| Formula | Space group | Theory | Density of states within about 0.4 eV of the Fermi level [states/eV per atom] |
|---|---|---|---|
| monoclinic MnAl5 | P21/m | r2SCAN+SOC | 0.496 |